the gas-phase protolysis WBr5 + N2H4 → W(NH2NH)Br4 + HBr | ωB97X-D3(BJ) | d(W-Br) for the reacting bond of reactant 1 2.39 Å | BO_Mayer(W–Br) of the reacting bond in reactant 1 1.20 | net charge on the W atom in reactant 1 by Hirshfeld partitioning 0.39 e | separation between the H and N atoms of the second reactant's reacting bond 1.02 Å | MBO(H–N) for the reacting bond in the second reactant 0.99